Q: What does optB86b-vdW on r2SCAN geometries give for In on V's site in V2N [P-31m] (remark: not checked against measurements)?
A: The heat of solution of indium (references: bulk In and bulk V) is 4.22 eV.

Q: What does r²SCAN give for a single interstitial Zn atom in a-Na2Si2O5 (charge state +2, EF at midgap, averaged over the lowest-energy site of each cell) (remark: not checked against measurements; a learned potential made the glass)?
A: The E_sol vs. bulk Zn is 0.20 eV and the dissolution energy with respect to a free Zn atom is -1.27 eV.

Q: What does RPBE on rescaled r2SCAN geometries give for bromine trapped by the tantalum vacancy in TaN (tantalum nitride) [#187] (Br adjacent to 6 N and 7 Ta, including the cost of creating the Ta vacancy, relative to gas-phase Br2 and pure tantalum) (remark: not checked against measurements)?
A: The solution energy without ZPE correction is 7.68 eV and the ZPE-corrected solution energy (ZPE from r2SCAN) is 7.71 eV.

Task: estimate the RPBE on r2SCAN geometries result for K on Mo's site in MoN [Pnma] (remark: not checked against measurements; the perfect host can distort, which makes this less sure).
Answer: heat of solution of potassium (references: bulk K and bulk Mo) 4.27 eV

Task: estimate the RPBE on r2SCAN geometries result for the Ge_{Sc} defect in AlSc [#221] (element-rich limits at μi = μi(pure element) or where a vacancy formation energy reaches zero, other compounds neglected) (remark: not checked against measurements).
Answer: heat of solution of bulk germanium at the Sc-rich limit 1.25 eV and heat of solution of bulk germanium at the Al-rich limit 0.39 eV

Task: estimate the PBEsol on r2SCAN geometries result for the Ga_{C} defect in MoC (molybdenum monocarbide) [#187] (remark: not checked against measurements).
Answer: defect formation energy of dissolved Ga, carbon chemical potential from diamond, Ga from its bulk 4.85 eV

Q: What does PBEsol on r2SCAN geometries give for the Ru_{i} defect in NiSi2 (nickel disilicide) [#225] (remark: not checked against measurements; it pushes an atom of Ni off its site)?
A: The Ru defect formation energy (reference: elemental bulk Ru) is 0.14 eV.

Q: What does rev-vdW-DF2 on r2SCAN+rVV10 geometries give for one N2 molecule in LaAlO3 (amorphous) (lowest-energy interstitial site of one cell, centre 2.5 Å from the nearest pristine host atom, shortest contact with the host N···O 2.54 Å) (remark: not checked against measurements; a learned potential made the glass)?
A: The solution energy (relative to the free gas, negative if bound) is 0.69 eV.

Task: estimate the PBEsol on rescaled r2SCAN geometries result for F trapped at a vacancy of Hf in HfC [Fm-3m] (F next to 5 Hf and 1 C, host C displaced off the lattice sites, including the vacancy's formation, F taken from HF with release of H2, removed Hf referred to the pure element) (remark: not checked against measurements).
Answer: solution energy without ZPE correction 6.87 eV and ZPE-corrected solution energy (ZPE from r2SCAN) 6.80 eV

Task: estimate the rev-vdW-DF2 on r2SCAN+rVV10 geometries result for one H2 molecule in As2Se3 (amorphous) (lowest-energy interstitial site of one cell, centre 3.15 Å from the nearest pristine host atom, shortest contact with the host H···As 3.14 Å) (remark: not checked against measurements; a learned potential made the glass).
Answer: solution energy (relative to the free gas, negative if bound) -0.11 eV

Q: What does r2SCAN+rVV10 on r2SCAN geometries give for atomic Sn incorporated interstitially in a-C:H ([H] = 36 at.%) (q = 0, ensemble mean over amorphous models, lowest-energy site in each) (remark: not checked against measurements; the glass is a bond-switching model)?
A: The E_sol vs. bulk Sn is 1.32 eV and the dissolution energy with respect to a free Sn atom is -2.07 eV.

Task: estimate the PBEsol on rescaled r2SCAN geometries result for interstitial Ar in Ru [P63/mmc] (most stable site, Ar next to 4 Ru, Ar taken from Ar gas) (remark: not checked against measurements; the small cell strains the interstitial, raising its energy).
Answer: solution energy without ZPE correction 13.77 eV and ZPE-corrected solution energy (ZPE from r2SCAN) 13.85 eV